Simulation summary

tetragonal ordered Y4Sn0.5Ge2.5 (space group I-4, No. 82), Sn-119 Mossbauer data by r2SCAN → Sn isomer shift δ (vs. CaSnO3 or SnO2) 1.85 mm/s, quadrupole splitting (QS) at the Sn site -0.63 mm/s, tin electric field gradient (V_zz) 7.57 ×10²¹ V/m², EFG asymmetry parameter η at the Sn site 0.00
tetragonal SnIrNiLaP (space group P4/nmm, No. 129), Sn-119 Mossbauer data by r2SCAN → Sn isomer shift δ (vs. CaSnO3 or SnO2) 1.66 mm/s, quadrupole splitting (QS) at the Sn site 1.34 mm/s, tin electric field gradient (V_zz) -16.2 ×10²¹ V/m², EFG asymmetry parameter η at the Sn site 0.00
monoclinic SnY4AsTe2 (space group P2/m, No. 10), Sn-119 Mossbauer data by r2SCAN+rVV10 → Sn isomer shift δ (vs. CaSnO3 or SnO2) 1.87 mm/s, quadrupole splitting (QS) at the Sn site -0.10 mm/s, tin electric field gradient (V_zz) 1.22 ×10²¹ V/m², EFG asymmetry parameter η at the Sn site 0.26
hexagonal Sn2Al3PtCa3 (space group P-62m, No. 189), Sn-119 Mossbauer data by r2SCAN → Sn isomer shift δ (vs. CaSnO3 or SnO2) 1.91 mm/s, quadrupole splitting (QS) at the Sn site 1.89 mm/s, tin electric field gradient (V_zz) -22.8 ×10²¹ V/m², EFG asymmetry parameter η at the Sn site 0.00